H interstitial in amorphous InGaZnO4, 168-atom sample no. 7 / HISS (remark: a learned potential made the glass; not checked against measurements) / transition level below conduction band (+1/-1, between each charge's most stable site, counting only the hydride at -1): -0.50 eV / transition level below conduction band (+1/-1, between each charge's most stable site): -0.10 eV